DFT results

r2SCAN meta-GGA run on SrGeB2O6 in R-3, no. 148 finished: atomic volume = 11 Å³ per atom
r2SCAN+rVV10 run on ZnCu2GeTe2S2 in C2, no. 5 finished: atomic volume = 22 Å³ per atom
r2SCAN meta-GGA run on SnZrSe4 in P2/m, no. 10 finished: atomic volume = 28 Å³ per atom
r2SCAN meta-GGA run on Al4Co2Mn in I4/mmm, no. 139 finished: atomic volume = 13 Å³ per atom